{"formula": "amorphous indium gallium zinc oxide with an atomic ratio of In:Ga:Zn = 1:1:2", "case": "In atom (neighbours O at 2.12, 2.13, 2.17, 2.27 and 2.34 Å; nearest metal Ga at 3.02 Å; 2.17 Å from the defect) with the most spin in its sphere at an O vacancy (charge +1; the missing O was bonded to 2 In and 2 Zn; nearest metals Zn at 1.8 Å, In at 2.2 Å, In at 2.5 Å, Zn at 2.6 Å and Ga at 3.3 Å)", "xc": "r2SCAN", "remark": "a learned potential made the glass; this form is never the stable one in HSE06", "atomic s spin population ρs in the PAW sphere [electrons]": 0.042, "np↑ − np↓ within the atomic PAW sphere [electrons]": 0.038, "d contribution to the atomic spin moment inside the PAW sphere [electrons]": 0.012}
{"formula": "amorphous indium gallium zinc oxide with an atomic ratio of In:Ga:Zn = 1:3:6", "case": "O atom (neighbours Ga at 1.89 Å (which has 5 O), Ga at 1.90 Å (3 O), In at 2.16 Å (6 O), Zn at 2.32 Å (5 O); 3.0 Å from the defect) at an O vacancy holding one H (charge 0; as H on metal; the missing O was bonded to 1 Ga and 2 Zn; nearest metals Ga at 1.7 Å, Zn at 1.8 Å, Zn at 2.2 Å, Zn at 2.6 Å and Ga at 3.2 Å)", "xc": "LAK on r2SCAN geometries", "remark": "a learned potential made the glass; this form is never the stable one in HSE06", "atomic s spin population ρs in the PAW sphere [electrons]": 0.004, "np↑ − np↓ within the atomic PAW sphere [electrons]": 0.034}
{"formula": "amorphous In-Ga-Zn oxide (In:Ga:Zn = 4:1:1)", "case": "In atom (neighbours O at 2.01, 2.04, 2.12 and 2.14 Å; nearest metal Zn at 2.90 Å; 4.53 Å from the defect) at an O vacancy (charge +1; the missing O was bonded to 1 In, 1 Ga and 2 Zn; nearest metals Ga at 1.8 Å, In at 2.3 Å, Zn at 2.3 Å, Zn at 2.5 Å and Zn at 3.4 Å)", "xc": "r2SCAN", "remark": "a learned potential made the glass; it may ionize in a larger cell; this form is never the stable one in HSE06", "atomic s spin population ρs in the PAW sphere [electrons]": 0.004, "np↑ − np↓ within the atomic PAW sphere [electrons]": 0.002, "d contribution to the atomic spin moment inside the PAW sphere [electrons]": 0.001}
{"formula": "amorphous indium-zinc oxide (1:1 In:Zn)", "case": "O atom (neighbours Zn at 1.95 Å (which has 4 O), In at 2.09 Å (5 O), In at 2.11 Å (5 O); 2.64 Å from the defect) at an O vacancy (charge +1; the missing O was bonded to 2 In and 1 Zn; nearest metals In at 1.9 Å, In at 2.0 Å, Zn at 2.1 Å, Zn at 3.4 Å and Zn at 3.4 Å)", "xc": "HSE06 on r2SCAN geometries", "remark": "a learned potential made the glass; it may ionize in a larger cell; this form is never the stable one in HSE06", "atomic s spin population ρs in the PAW sphere [electrons]": 0.006, "np↑ − np↓ within the atomic PAW sphere [electrons]": 0.030}
{"formula": "amorphous indium gallium zinc oxide with an atomic ratio of In:Ga:Zn = 1:3:2", "case": "O atom (neighbours Ga at 1.84 Å (which has 4 O), Ga at 2.05 Å (6 O), In at 2.16 Å (5 O); 3.23 Å from the defect) at an O vacancy (charge +1; the missing O was bonded to 1 In and 2 Zn; nearest metals In at 2.0 Å, Zn at 2.0 Å, Zn at 2.5 Å, In at 3.4 Å and In at 3.4 Å)", "xc": "LAK on r2SCAN geometries", "remark": "a learned potential made the glass; this form is never the stable one in HSE06", "atomic s spin population ρs in the PAW sphere [electrons]": 0.004, "np↑ − np↓ within the atomic PAW sphere [electrons]": 0.047}
{"formula": "amorphous In-Ga-Zn oxide (In:Ga:Zn = 4:2:3)", "case": "Ga atom (neighbours O at 1.82, 1.87 and 1.94 Å; nearest metal Zn at 2.88 Å; 1.89 Å from the defect) with the most spin in its sphere at an O vacancy (charge +1; the missing O was bonded to 1 In, 1 Ga and 1 Zn; nearest metals Ga at 1.9 Å, Zn at 2.3 Å, In at 2.6 Å, Zn at 3.0 Å and In at 3.5 Å)", "xc": "HSE06 on r2SCAN geometries", "remark": "a learned potential made the glass; it may ionize in a larger cell; this form is never the stable one in HSE06", "atomic s spin population ρs in the PAW sphere [electrons]": 0.152, "np↑ − np↓ within the atomic PAW sphere [electrons]": 0.130, "d contribution to the atomic spin moment inside the PAW sphere [electrons]": 0.003}
{"formula": "InGaZnO4 quenched into the amorphous state at 270 K ps⁻¹", "case": "H atom (neighbours Ga at 1.71 Å (which has 3 O), Zn at 1.76 Å (3 O); nearest O at 2.60 and 2.73 Å) at an O vacancy holding one H (charge 0; as H on metal; the missing O was bonded to 1 In, 1 Ga and 2 Zn; nearest metals Ga at 1.8 Å, Zn at 2.1 Å, In at 2.4 Å, Zn at 2.6 Å and Ga at 2.6 Å)", "xc": "r2SCAN", "remark": "a learned potential made the glass; this form is never the stable one in HSE06", "atomic s spin population ρs in the PAW sphere [electrons]": 0.007}
{"formula": "amorphous indium gallium zinc oxide with an atomic ratio of In:Ga:Zn = 2:1:2", "case": "O atom (neighbours Zn at 1.88 Å (which has 3 O), In at 2.06 Å (4 O), In at 2.13 Å (6 O); 2.95 Å from the defect) at an O vacancy (charge +1; the missing O was bonded to 1 In, 1 Ga and 1 Zn; nearest metals Zn at 1.8 Å, In at 1.9 Å, Ga at 2.4 Å, Zn at 3.0 Å and In at 3.3 Å)", "xc": "HSE06 on r2SCAN geometries", "remark": "a learned potential made the glass; this form is never the stable one in HSE06", "atomic s spin population ρs in the PAW sphere [electrons]": 0.008, "np↑ − np↓ within the atomic PAW sphere [electrons]": 0.094}
{"formula": "amorphous gallium-zinc oxide (1:2 Ga:Zn)", "case": "Zn atom (neighbours O at 1.92, 1.95, 2.04 and 2.10 Å; nearest metal Zn at 2.86 Å; 4.84 Å from the defect) at an O vacancy (charge +1; the missing O was bonded to 1 Ga and 2 Zn; nearest metals Zn at 1.6 Å, Ga at 1.8 Å, Zn at 2.4 Å, Ga at 3.2 Å and Zn at 3.4 Å)", "xc": "r2SCAN", "remark": "a learned potential made the glass; this form is never the stable one in HSE06", "atomic s spin population ρs in the PAW sphere [electrons]": 0.001, "np↑ − np↓ within the atomic PAW sphere [electrons]": 0.002, "d contribution to the atomic spin moment inside the PAW sphere [electrons]": 0.003}
{"formula": "amorphous indium gallium zinc oxide with an atomic ratio of In:Ga:Zn = 3:1:1", "case": "O atom (neighbours Zn at 1.99 Å (which has 4 O), Zn at 2.08 Å (5 O), In at 2.17 Å (5 O), Zn at 2.22 Å (4 O); H at 1.99 Å; 1.99 Å from the defect) with the most spin in its sphere at interstitial H (charge 0; as H on metal; nearest metals In at 1.9 Å, Ga at 2.0 Å, Zn at 2.4 Å, In at 3.5 Å and Zn at 3.6 Å)", "xc": "r2SCAN", "remark": "a learned potential made the glass; the structure isn't a minimum in HSE06; this form is never the stable one in HSE06", "atomic s spin population ρs in the PAW sphere [electrons]": 0.008, "np↑ − np↓ within the atomic PAW sphere [electrons]": 0.307}
{"formula": "amorphous indium-gallium oxide (1:5 In:Ga)", "case": "In atom (neighbours O at 2.13, 2.16, 2.20, 2.25 and 2.39 Å; nearest metal Ga at 3.00 Å; 2.0 Å from the defect) with the most spin in its sphere at an O vacancy (charge +1; the missing O was bonded to 1 In and 2 Ga; nearest metals In at 2.0 Å, Ga at 2.0 Å, Ga at 3.1 Å, Ga at 3.1 Å and Ga at 3.5 Å)", "xc": "r2SCAN", "remark": "a learned potential made the glass; this form is never the stable one in HSE06", "atomic s spin population ρs in the PAW sphere [electrons]": 0.098, "np↑ − np↓ within the atomic PAW sphere [electrons]": 0.052, "d contribution to the atomic spin moment inside the PAW sphere [electrons]": 0.008}
{"formula": "amorphous indium-zinc oxide (1:3 In:Zn)", "case": "H atom (neighbours Zn at 1.71 Å (which has 4 O), Zn at 2.13 Å (4 O); nearest O at 2.48 and 2.51 Å) with the most spin in its sphere at interstitial H (charge 0; as H on metal; nearest metals Zn at 1.7 Å, Zn at 2.1 Å, Zn at 2.5 Å, Zn at 2.8 Å and Zn at 3.1 Å)", "xc": "HSE06 on r2SCAN geometries", "remark": "a learned potential made the glass; the structure isn't a minimum in HSE06; this form is never the stable one in HSE06", "atomic s spin population ρs in the PAW sphere [electrons]": 0.242}
{"formula": "amorphous gallium-zinc oxide (5:1 Ga:Zn)", "case": "Ga atom (neighbours O at 1.89, 1.93, 2.04 and 2.17 Å; H at 1.97 Å; nearest metal Ga at 2.72 Å; 1.76 Å from the defect) with the most spin in its sphere at an O vacancy holding one H (charge 0; as H on metal; the missing O was bonded to 2 Ga and 1 Zn; nearest metals Ga at 1.8 Å, Zn at 2.0 Å, Ga at 2.2 Å, Ga at 2.6 Å and Ga at 2.8 Å)", "xc": "r2SCAN", "remark": "a learned potential made the glass; this form is never the stable one in HSE06", "atomic s spin population ρs in the PAW sphere [electrons]": 0.100, "np↑ − np↓ within the atomic PAW sphere [electrons]": 0.060, "d contribution to the atomic spin moment inside the PAW sphere [electrons]": 0.009}
{"formula": "amorphous In-Zn oxide (In:Zn = 1:2)", "case": "Zn atom (neighbours O at 1.90, 1.91 and 2.06 Å; nearest metal Zn at 2.86 Å; 1.9 Å from the defect) at an O vacancy (charge +1; the missing O was bonded to 1 In and 2 Zn; nearest metals Zn at 1.9 Å, In at 2.0 Å, Zn at 2.9 Å, Zn at 3.3 Å and Zn at 3.4 Å)", "xc": "HSE06 on r2SCAN geometries", "remark": "a learned potential made the glass; it may ionize in a larger cell; this form is never the stable one in HSE06", "atomic s spin population ρs in the PAW sphere [electrons]": 0.024, "np↑ − np↓ within the atomic PAW sphere [electrons]": 0.029, "d contribution to the atomic spin moment inside the PAW sphere [electrons]": 0.011}
{"formula": "amorphous indium gallium zinc oxide with an atomic ratio of In:Ga:Zn = 5:1:6", "case": "Zn atom (neighbours O at 1.95, 1.96, 1.99 and 2.00 Å; nearest metal Zn at 3.04 Å; 2.65 Å from the defect) at interstitial H (charge 0; as H on metal; nearest metals Ga at 1.8 Å, Zn at 2.6 Å, Zn at 2.7 Å, Ga at 2.7 Å and In at 3.1 Å)", "xc": "LAK on r2SCAN geometries", "remark": "a learned potential made the glass; this form is never the stable one in HSE06", "atomic s spin population ρs in the PAW sphere [electrons]": -0.002, "np↑ − np↓ within the atomic PAW sphere [electrons]": -0.002, "d contribution to the atomic spin moment inside the PAW sphere [electrons]": 0.001}
{"formula": "amorphous gallium-zinc oxide (1:1 Ga:Zn)", "case": "O atom (neighbours Ga at 1.83 Å (which has 4 O), Ga at 1.87 Å (3 O), Zn at 2.04 Å (4 O); 3.02 Å from the defect) at an O vacancy (charge +1; the missing O was bonded to 3 Ga; nearest metals Ga at 1.9 Å, Ga at 2.3 Å, Zn at 2.8 Å, Ga at 3.0 Å and Zn at 3.4 Å)", "xc": "LAK on r2SCAN geometries", "remark": "a learned potential made the glass; this form is never the stable one in HSE06", "atomic s spin population ρs in the PAW sphere [electrons]": 0.009, "np↑ − np↓ within the atomic PAW sphere [electrons]": 0.053}
{"formula": "amorphous In-Ga-Zn oxide (In:Ga:Zn = 2:1:1)", "case": "In atom (neighbours O at 2.14, 2.15, 2.17, 2.17 and 2.41 Å; nearest metal Ga at 3.15 Å; 2.27 Å from the defect) at an O vacancy (charge +1; the missing O was bonded to 3 In and 1 Zn; nearest metals In at 2.1 Å, Zn at 2.2 Å, In at 2.3 Å, In at 2.5 Å and Ga at 3.3 Å)", "xc": "r2SCAN", "remark": "a learned potential made the glass; it may ionize in a larger cell; this form is never the stable one in HSE06", "atomic s spin population ρs in the PAW sphere [electrons]": 0.042, "np↑ − np↓ within the atomic PAW sphere [electrons]": 0.018, "d contribution to the atomic spin moment inside the PAW sphere [electrons]": 0.003}
{"formula": "amorphous Ga2O3", "case": "O atom (neighbours Ga at 1.81 Å (which has 4 O), Ga at 1.96 Å (5 O), Ga at 2.01 Å (4 O); 2.83 Å from the defect) at an O vacancy holding two H (charge +1; as one H on metal and a hydroxyl; the missing O was bonded to 3 Ga; nearest metals Ga at 1.9 Å, Ga at 1.9 Å, Ga at 2.5 Å, Ga at 3.3 Å and Ga at 3.5 Å)", "xc": "r2SCAN", "remark": "a learned potential made the glass; this form is never the stable one in HSE06", "atomic s spin population ρs in the PAW sphere [electrons]": 0.011, "np↑ − np↓ within the atomic PAW sphere [electrons]": 0.068}
{"formula": "amorphous indium-gallium oxide (1:2 In:Ga)", "case": "In atom (neighbours O at 2.13, 2.18, 2.22, 2.25 and 2.26 Å; H at 2.06 Å; nearest metal Ga at 3.08 Å; 2.06 Å from the defect) at an O vacancy holding one H (charge 0; as H on metal; the missing O was bonded to 2 In and 1 Ga; nearest metals Ga at 1.8 Å, In at 2.2 Å, In at 2.3 Å, Ga at 3.0 Å and Ga at 3.4 Å)", "xc": "HSE06 on r2SCAN geometries", "remark": "a learned potential made the glass; this form is never the stable one in HSE06", "atomic s spin population ρs in the PAW sphere [electrons]": 0.003, "np↑ − np↓ within the atomic PAW sphere [electrons]": 0.005, "d contribution to the atomic spin moment inside the PAW sphere [electrons]": 0.002}
{"formula": "amorphous indium gallium zinc oxide with an atomic ratio of In:Ga:Zn = 3:2:1", "case": "O atom (neighbours Ga at 1.85 Å (which has 4 O), Zn at 1.96 Å (4 O), In at 2.07 Å (4 O); 3.66 Å from the defect) at an O vacancy holding one H (charge 0; as H on metal; the missing O was bonded to 3 In; nearest metals In at 2.0 Å, In at 2.3 Å, In at 2.5 Å, In at 3.0 Å and In at 3.5 Å)", "xc": "LAK on r2SCAN geometries", "remark": "a learned potential made the glass; it may ionize in a larger cell; this form is never the stable one in HSE06", "atomic s spin population ρs in the PAW sphere [electrons]": 0.008, "np↑ − np↓ within the atomic PAW sphere [electrons]": 0.067}
{"formula": "amorphous In-Zn oxide (In:Zn = 1:5)", "case": "In atom (neighbours O at 2.11, 2.16, 2.17, 2.34, 2.35 and 2.43 Å; nearest metal Zn at 2.99 Å; 4.33 Å from the defect) at an O vacancy (charge +1; the missing O was bonded to 3 In; nearest metals In at 1.9 Å, In at 2.2 Å, In at 2.9 Å, Zn at 3.1 Å and Zn at 3.2 Å)", "xc": "LAK on r2SCAN geometries", "remark": "a learned potential made the glass; it may ionize in a larger cell; this form is never the stable one in HSE06", "atomic s spin population ρs in the PAW sphere [electrons]": 0.003, "np↑ − np↓ within the atomic PAW sphere [electrons]": 0.001, "d contribution to the atomic spin moment inside the PAW sphere [electrons]": 0.000}
{"formula": "amorphous indium gallium zinc oxide with an atomic ratio of In:Ga:Zn = 2:3:1", "case": "In atom (neighbours O at 2.12, 2.13, 2.15, 2.21 and 2.24 Å; nearest metal Ga at 3.05 Å; 2.33 Å from the defect) at an O vacancy (charge +1; the missing O was bonded to 2 In and 2 Ga; nearest metals Ga at 1.9 Å, In at 2.3 Å, Ga at 2.5 Å, In at 2.8 Å and In at 3.6 Å)", "xc": "HSE06 on r2SCAN geometries", "remark": "a learned potential made the glass; it may ionize in a larger cell; this form is never the stable one in HSE06", "atomic s spin population ρs in the PAW sphere [electrons]": 0.012, "np↑ − np↓ within the atomic PAW sphere [electrons]": 0.009, "d contribution to the atomic spin moment inside the PAW sphere [electrons]": 0.005}
{"formula": "amorphous indium gallium zinc oxide with an atomic ratio of In:Ga:Zn = 1:4:1", "case": "Ga atom (neighbours O at 1.87, 1.88, 1.89, 1.99 and 2.12 Å; nearest metal Zn at 2.88 Å; 2.62 Å from the defect) at interstitial H (charge 0; as H on metal; nearest metals Zn at 2.0 Å, Ga at 2.1 Å, Ga at 2.6 Å, Ga at 2.9 Å and Ga at 3.2 Å)", "xc": "LAK on r2SCAN geometries", "remark": "a learned potential made the glass; this form is never the stable one in HSE06", "atomic s spin population ρs in the PAW sphere [electrons]": -0.002, "np↑ − np↓ within the atomic PAW sphere [electrons]": -0.003, "d contribution to the atomic spin moment inside the PAW sphere [electrons]": -0.001}
{"formula": "amorphous indium gallium zinc oxide with an atomic ratio of In:Ga:Zn = 1:2:1", "case": "O atom (neighbours Ga at 1.81 Å (which has 3 O), Ga at 1.84 Å (4 O); 2.44 Å from the defect) at interstitial H (charge 0; as H on metal; nearest metals Ga at 1.7 Å, Ga at 2.7 Å, In at 2.9 Å, Ga at 3.0 Å and Ga at 3.1 Å)", "xc": "r2SCAN", "remark": "a learned potential made the glass; this form is never the stable one in HSE06", "atomic s spin population ρs in the PAW sphere [electrons]": 0.003, "np↑ − np↓ within the atomic PAW sphere [electrons]": 0.215}